Calculated properties

Within r2SCAN, the PdRe₂ (0001) surface (P3̄m1, #164) is found to have a workfunction of 4.4 eV. VMnSe₂ (P4/mmm, #123) was studied in r2SCAN, where its formation energy from the elements equals -0.9 eV atom⁻¹. WSi₂N₄ (P6₃/mmc, #194) was studied in r2SCAN, where its formation energy from the elements equals -1.1 eV atom⁻¹. Within HSE06, tetragonal CdRbCl₃ is found to have a calculated band gap E_g of 3.5 eV. FeNiB2 (Pmmn) was studied in r2SCAN, where its formation energy from the elements equals -0.3 eV atom⁻¹. Ce3Ga11 (Immm) was studied in PBE, where its largest atomic magnetic moment equals 0.85 μ_B, its volume magnetization μ_0M equals 0.11 T, its modulus of the electron spin polarization P(E_F) equals 71 % and its ferromagnetic stabilization energy relative to the lowest competing magnetic order equals 0.0 meV per magnetic atom. Within HSE06, Eu2HF3 (Pmn21) is found to have a bandgap calculated with the HSE06 hybrid functional of 3.22 eV. Os3Ga2Ge3 (P-4n2) was studied in r2SCAN, where its net magnetization equals 0.0 μ_B/atom. Within r2SCAN+rVV10, MnKO₄ (I4₁/a, #88) is found to have a compression modulus of 29 GPa. Within r2SCAN+U+rVV10, MnCs₂Cl₆ (Fm3̄m, #225) is found to have a formation energy from the elements of -1.7 eV atom⁻¹. Within PBE, Mg₃B₅C (P6̄2m, #189) is found to have a volumetric mass density of 2.78 g/cm³, a cohesive energy of 4.97 eV atom⁻¹ and a DOS at the Fermi level of 0.11 per eV per atom. Within DD-RSH-CAM with spin-orbit coupling, Bi2CdS4 (C2/m) is found to have a calculated difference between the lowest direct and fundamental band gaps (E_dir − E_g) in DD-RSH-CAM of 0.17 eV.